Computed values

Within LAK + Boltzmann transport with a constant mean free path, Au3Ca5 (#140) (r2SCAN-relaxed structure) (remark: not checked against measurements) is found to have a three-axis-averaged transverse orbital Δρ/ρ(0) at Bℓ = 100 T nm (ℓ the mean free path) of 6.7 %, a three-axis-averaged transverse orbital Δρ/ρ(0) at Bℓ = 1000 T nm (ℓ the mean free path) of 110 %, an orbital magnetoresistance with field parallel to current (average of three axes, B times mean free path = 100 T nm) of 3.7 % and an orbital magnetoresistance with field parallel to current (average of three axes, B times mean free path = 1000 T nm) of 44 %.
Within r2SCAN + spin-orbit coupling + Boltzmann transport with a constant mean free path, B2 MgTl (Pm-3m) (r2SCAN structure) (remark: not checked against measurements) is found to have a three-axis-averaged transverse orbital Δρ/ρ(0) at Bℓ = 100 T nm (ℓ the mean free path) of 1.5 %, a three-axis-averaged transverse orbital Δρ/ρ(0) at Bℓ = 1000 T nm (ℓ the mean free path) of 37 %, an orbital magnetoresistance with field parallel to current (average of three axes, B times mean free path = 100 T nm) of 0.62 % and an orbital magnetoresistance with field parallel to current (average of three axes, B times mean free path = 1000 T nm) of 12 %.
Within LAK + Boltzmann transport with a constant mean free path, PdMgY (#189) (r2SCAN-relaxed structure) (remark: not checked against measurements) is found to have a three-axis-averaged transverse orbital Δρ/ρ(0) at Bℓ = 100 T nm (ℓ the mean free path) of 3.5 %, a three-axis-averaged transverse orbital Δρ/ρ(0) at Bℓ = 1000 T nm (ℓ the mean free path) of 62 %, an orbital magnetoresistance with field parallel to current (average of three axes, B times mean free path = 100 T nm) of 2.1 % and an orbital magnetoresistance with field parallel to current (average of three axes, B times mean free path = 1000 T nm) of 30 %.
Ru2B3 (#194) (r2SCAN-relaxed structure) was studied in LAK + Boltzmann transport with a constant mean free path (remark: not checked against measurements), where its three-axis-averaged transverse orbital Δρ/ρ(0) at Bℓ = 100 T nm (ℓ the mean free path) equals 0.31 %, its three-axis-averaged transverse orbital Δρ/ρ(0) at Bℓ = 1000 T nm (ℓ the mean free path) equals 15 %, its orbital magnetoresistance with field parallel to current (average of three axes, B times mean free path = 100 T nm) equals 0.024 % and its orbital magnetoresistance with field parallel to current (average of three axes, B times mean free path = 1000 T nm) equals 0.95 %.